At the GW (G₀W₀@r2SCAN) level, Cd5STe4 in R3m shows a calculated lowest direct bandgap of 1.201 eV.

At the r2SCAN+D3(BJ)-ATM level, YLu3Sb2Te2 in Cm shows a cell volume per atom of 27.9 A^3/atom.

According to DFT (PBEsol), K2Ca2I5Br in Amm2 has a cell volume per atom of 37.5 A^3/atom.

At the DFT-LDA level, HfTaN in P3m1 shows a calculated energy gap of 0.00 eV.